First-principles data

A Si atom (in C6H16NSi; bonded to 2 H and N, and to O of the surface) of reacted SiH3(NiPr2) (split into C6H16NSi (on O) and H (on Si)) on OH-terminated amorphous SiO$_2$ (4.1 OH nm⁻²) (surface concentration Γ = 0.69 nm⁻²) was studied in r²SCAN on r²SCAN+rVV10 geometries (remark: one small patch, and a learned potential made the glass; the surface is metastable, as it has a lower form; other products may be lower), where its ground-state partial charge on Si from Bader analysis equals 2.88 e, its final-state Bader charge of Si, including the core-hole charge equals 2.45 e and its Bader electrons gained by the adsorbate upon core-hole creation (overestimates the charge transfer) equals 0.23.